Simulation summary

| Formula | Space group | Case | Method | Remark | Result |
|---|---|---|---|---|---|
| zincblende GaAs | F-43m | O incorporated on the As sublattice, charge +1 | PBEsol | - | nearest-neighbor O–Ga distance (3 Ga atoms) 2.03 Å; O–Ga stretching force constant for the 3 nearest Ga neighbors 3.9 eV/Å²; distance between O and its 4th closest Ga neighbour 3.40 Å; bond-stretching force constant k between O and its 4th closest Ga atom -0.6 eV/Å² |
| α-Si3N4 | - | Ga incorporated on the Si sublattice, on the 6c site with 4 N neighbours at a mean 1.73 Å | DD-RSH-CAM | a lower state may be missing; the carriers may be the host's own; a charge may not be stable; this method missed its lab check | (0/+1) thermodynamic transition level above the valence band edge 0.54 eV; (0/+1) thermodynamic transition level below the conduction band edge 6.71 eV |
| reaction Al(EtCp)Cl* → Al(EtCp)* + Cl* on Al-terminated RuAl(100) | - | - | r2SCAN+rVV10//rev-vdW-DF2 | the same calculation in rev-vdW-DF2 missed its lab check; the top lies below the separated reactants or products | activation energy from the adsorbed reactant 0.35 eV |
| amorphous InGaZnO4 of low density (4.75 g/cm³) | - | O atom (of a hydroxyl; neighbours Ga at 1.81 Å (which has 4 O), Zn at 1.96 Å (4 O); H at 1.034 Å; 1.03 Å from the defect) at interstitial H (charge +1; as a hydroxyl; nearest metals Ga at 2.2 Å, Zn at 2.3 Å, Zn at 2.4 Å, In at 3.1 Å and Ga at 3.1 Å), 1 eV broadening, energy scale calibrated to ZnO's measured peak | r2SCAN with a full core hole | not checked against measurements; a learned potential made the glass; includes a lasting rearrangement of the glass | cross section at the 1st of 3 maxima in the O K-edge NEXAFS spectrum 0.98 Mb; maximum cross-section σ_max of O K-edge absorption peak 2 of 3 1.01 Mb; O K-edge absorption cross section at the 3rd of 3 peaks 1.13 Mb |
| Si(100)-(2×1), with one H on each dimer atom | - | etch step H(g) → H (on its neighbour Si), with the surface's Si-Si parted (the first reaction of H• near the Si-Si dimer bond of (*O)(*Si)(*SiH)SiH; O inserted in one of its back bonds), 1.18 nm² cell | HSE06-D3(BJ)//r2SCAN+rVV10 with a ωB97M-V cluster correction | not checked against measurements | E(product) − E(separated reactants) -0.91 eV |
| polar o-phase (Pca21) Hf0.5Zr0.5O2 (001) film with 6 layers of metal ions and vacuum on both sides | - | polar axis c, Hf and Zr in alternate planes, 1×2 cell, with 3 × (F⁻ added on the positive face and O replaced by F on the negative face) per 53 Å² cell | one-shot HSE06 on r2SCAN+rVV10 orbitals and geometries | this method missed its lab check; it may have no barrier to the lower form; only metastable; the k-mesh can miss a band edge | E_vac − E_VBM(bulk) at the positive polar surface 8.43 eV; E_vac − E_VBM(bulk) at the negative polar surface 8.58 eV |
| formation of [Sn(C2H4NO2)(H2O)2]⁺ from [Sn(H2O)5]²⁺ and C2H4NO2⁻ with release of 3 H2O in aqueous solution | - | ligand, in any protonation state: glycinate | LC-ωPBE-D3(BJ)/SMD//B3LYP-D4 with no outer waters | the same calculation in ωB97M-V/SMD missed its lab check; the method's mean absolute error on like measurements is 8.8 log units | log10 of the association constant at 25 °C 19.7 |
| a-In-Zn-O (cation ratio In:Zn = 1:5) | - | O atom (bonded to 4 Zn; 3.63 Å from the defect) at interstitial H (charge -1; as H on metal; nearest metals Zn at 1.6 Å, Zn at 1.7 Å, Zn at 2.4 Å, Zn at 2.6 Å and Zn at 3.1 Å) | HSE06 on r2SCAN geometries | such values missed their lab check; a learned potential made the glass; usually not the lowest form at this charge | C_Q(¹⁷O) 1.48 MHz |
| an isolated pair of neutral Sr and Bi atoms | - | lowest electronic state found, relative to the separate atoms | scalar-relativistic Hartree-Fock | not checked against measurements | interatomic potential energy U(r) at r = 0.35 Å 10695.4 eV; interatomic potential energy U(r) at r = 0.4 Å 7385.2 eV; interatomic potential energy U(r) at r = 0.45 Å 5185.1 eV; interatomic potential energy U(r) at r = 0.5 Å 3715.0 eV; interatomic potential energy U(r) at r = 0.6 Å 2055.3 eV; interatomic potential energy U(r) at r = 0.7 Å 1220.5 eV |
| diamond-cubic Ge | Fd-3m | Au interstitial defect, in the growth that favours it most, with chemical potentials relative to the elements of 0 eV for Au | r2SCAN with HSE06 band edges | an unsure finite-size correction; a lower state may be missing; the defect may not keep this charge in a larger cell; not checked against measurements | formation energy at the VBM for charge state +3 3.25 eV; formation energy at the VBM for charge state +2 2.96 eV |
| amorphous In-Ga oxide (In:Ga = 1:1) | - | O atom (bonded to 3 In and 1 Ga; 3.30 Å from the defect) at an O vacancy holding one H (charge +1; as H on metal; the missing O was bonded to 1 In and 2 Ga; nearest metals Ga at 1.8 Å, Ga at 2.2 Å, In at 2.5 Å, Ga at 2.8 Å and In at 3.6 Å) | LAK on r2SCAN geometries | such values missed their lab check; a learned potential made the glass | C_Q(¹⁷O) 3.03 MHz |
| the aqueous cleavage of the Zn-O bond of Zn(OH)(H2O)2-OSn(OH)3 (a cluster model of an oxide of In, Ga, Zn or Sn, such as IGZO or ITO) by F⁻ | - | 3 further explicit waters, etchant at 1 mol/L, a path on which the metal first binds the new group | PBE0-D3(BJ)/SMD//B3LYP-D4 | this method missed its lab check; the change with temperature is unreliable; the metal has fewer neighbors than in many solids, so may react far more easily than its film; the metal may hold too few waters; ωB97M-V's barriers on metals are below measured ones; forms with a further bridge, which can be much lower, were left out | log10 of the Eyring rate constant per bond (s⁻¹) at 80 °C and 1 M etchant 7.5 |